First-principles data

crystal, symmetry, case, theory, remark, atomic spin population (Voronoi partitioning) [electrons]
Si, -, "interstitial carbon (Cᵢ), charge +1, spin 1/2, about C2v symmetry, nucleus: Si with 1 C at 1.85 Å and 3 Si at 2.34 to 2.45 Å, 1.85 Å from the atom with the most spin, mean of 2 alike", PBEsol on HSE06 geometries, another electronic state than HSE06's, 0.017
monoclinic HfO₂, P2₁/c, "oxygen divacancy (V_O–V_O), charge -1, spin 1/2, on the O site with 4 Hf at a mean 2.20 Å and the O site with 4 Hf at a mean 2.20 Å, about Ci symmetry, nucleus: Hf with 6 O at 2.04 to 2.26 Å, 3.32 Å from the atom with the most spin, mean of 2 alike", DD-PBE0 on HSE06 geometries, -, 0.062
4H-SiC, -, "carbon-oxygen pair (Cᵢ–Oᵢ), 4H polytype, charge +1, spin 1/2, about Cs symmetry, nucleus: C with 2 C at 1.44 to 1.48 Å and 1 Si at 1.72 Å, part of the defect and with the most spin", r²SCAN on HSE06 geometries, -, 0.523
zinc-blende Si₀.₅Ge₀.₅, -, "carbon-vacancy pair (C_Si–V_Si), an ordered alloy, charge +1, spin 1/2, about Cs symmetry, nucleus: Si with 4 Ge at 2.40 to 2.42 Å, 6.33 Å from the atom with the most spin", r²SCAN on HSE06 geometries, sensitive to the k-mesh, 0.029
low quartz (SiO₂), -, "aluminum-boron pair (Al_Si–B_Si), charge -1, spin 1/2, about C1 symmetry, nucleus: Si with 4 O at 1.59 to 1.63 Å, 3.24 Å from the atom with the most spin", PBEsol on HSE06 geometries, "HSE06, which gave the structure, may spread the hole too far", 0.000
alpha-Al₂O₃, R3̄c, "carbon-oxygen pair (C_Al–Oᵢ), charge +2, spin 1/2, about C1 symmetry, nucleus: O with 1 O at 1.40 Å and 1 C at 1.41 Å, part of the defect, 2.08 Å from the atom with the most spin", r²SCAN on HSE06 geometries, -, 0.102
GaP, -, "oxygen substituting for phosphorus (O_P), charge 0, spin 1/2, about C3v symmetry, nucleus: Ga with 4 P at 2.36 Å, 3.87 Å from the atom with the most spin, mean of 3 alike", r²SCAN on HSE06 geometries, -, 0.022
beta-Si₃N₄, -, "arsenic substituting for silicon (As_Si), charge 0, spin 1/2, about Cs symmetry, nucleus: Si with 4 N at 1.72 to 1.74 Å, 5.87 Å from the atom with the most spin, mean of 2 alike", r²SCAN on HSE06 geometries, this charge is never the stable one, 0.004